DFT results

formula & symmetry & case & theory & remark & surface energy γ [J m⁻²] & measured \\
\hline
(110) Ni2PtFe surface & Pmmm & 8.5 Å film & PET-OMat-S (machine-learned potential) & - & 1.8 & - \\
(11-20) Si2CGe surface & P3m1 & 3.4 Å film & PBEsol & - & 0.5 & - \\
CoPtGeSi & Pmn21 & (100) surface, 7.0 Å film & r2SCAN & - & 1.9 & - \\
(010) oP10-iron tetraboride surface & - & 10.5 Å film & MACE-MPA-0 (machine-learned potential) & - & 3.1 & - \\
(100) ordered Hf0.6Ti0.4N surface & C2/m & 9.1 Å film & PBE & - & 2.4 & - \\
(001) ordered Ge0.5Si0.5O2 surface & P2_1/c & 4.7 Å film & SevenNet-0+D3(BJ) (machine-learned potential) & - & 1.1 & - \\
(010) WNb2CN2 surface & Amm2 & 17.7 Å film & PBEsol & doubtful: it includes the strain energy of another functional's geometry & 3.4 & - \\
(010) Sc2Sb2SeTe5 surface & Cm & 6.0 Å film & PBE & doubtful: it includes the strain energy of another functional's geometry & 0.4 & - \\
(11-20) TiP-type HfAs surface & P6_3/mmc & 9.4 Å film & r2SCAN & doubtful: it includes the strain energy of another functional's geometry & 1.6 & - \\
B33 ZrNi & Cmcm & (001) surface, 8.1 Å film & EAM (force field) & - & 2.0 & - \\
zinc dichloride (ZnCl2) & I-42d & (110)-oriented surface, 10.3 Å film & SevenNet-l3i5 (machine-learned potential) & - & 0.2 & - \\
(10-10) Hf2CO surface & R-3m & 5.6 Å film & SevenNet-0 (machine-learned potential) & - & 2.1 & - \\
(111) Rh3Hf surface & Pm-3m & 9.1 Å film & RPBE & doubtful: it includes the strain energy of another functional's geometry & 2.0 & - \\
(11-20) PbCd surface & P-6m2 & 8.5 Å film & WC & doubtful: it includes the strain energy of another functional's geometry & 0.4 & - \\
(111) L12 Pd3Au surface & Pm-3m & 4.5 Å film & PBE & doubtful: it includes the strain energy of another functional's geometry & 1.1 & - \\
(001) Ni3Fe2 surface & Immm & 19.0 Å film & PBE & - & 2.3 & - \\
(11-20) MoNbN2 surface & P-6m2 & 5.9 Å film & PET-OMAD-S (machine-learned potential) & - & 1.9 & - \\
Sn3SiGe2C6 & Cm & (010) surface, 10.2 Å film & MACE-MPA-0+D3(BJ) (machine-learned potential) & - & 1.5 & - \\
(010) WTa4C5 surface & Immm & 8.8 Å film & PBE & doubtful: it includes the strain energy of another functional's geometry & 1.6 & - \\
(001) rutile germanium oxide surface & - & 4.4 Å film & PBE & - & 2.1 & - \\
yttrium orthoniobate (YNbO4) & P2_1 & (100)-oriented surface, 5.2 Å film & PBE & - & 0.8 & - \\
(11-20) ordered Cd0.5Zn0.5S surface & R3m & 4.0 Å film & MACE-MPA-0 (machine-learned potential) & - & 0.2 & - \\
(100) AgCo3 surface & I4/mmm & 3.7 Å film & PW91 & doubtful: it includes the strain energy of another functional's geometry & 1.7 & - \\
(100) InSc5N6 surface & C2/m & 4.8 Å film & PET-MAD-S 1.6 (machine-learned potential) & - & 3.3 & - \\
(100) t-hafnium dioxide surface & - & 5.4 Å film & PBEsol & - & 1.9 & - \\
(100) AlIn2Sb3 surface & I-4m2 & 9.2 Å film & PET-OMAD-S (machine-learned potential) & - & 0.5 & - \\
copper silver sulfide (AgCuS) & Cmcm & (010)-oriented surface, 13.5 Å film & PET-OMAD-S+D3(BJ) (machine-learned potential) & - & 0.9 & - \\
(010) Rh4SrBaGe4 surface & C2/m & 6.3 Å film & MACE-MPA-0 (machine-learned potential) & - & 1.1 & - \\
carborundum (SiC) & P-6m2 & (11-20)-oriented surface, 6.2 Å film & MEAM (force field) & - & 3.3 & SiC (phase not stated): mean surface energy 2.8 J/m² (ceramic) \\
(110) B2 muriate of potash surface & Pm-3m & 10.6 Å film & PBEsol & - & 0.2 & KCl (Fm-3m): surface energy 0.11 J/m² (298 K) \\
(100) α-diplatinum silicide surface & - & 3.9 Å film & PBEsol & - & 1.8 & - \\
(110) AuCoMoTi surface & P4mm & 9.0 Å film & SevenNet-l3i5 (machine-learned potential) & - & 1.6 & - \\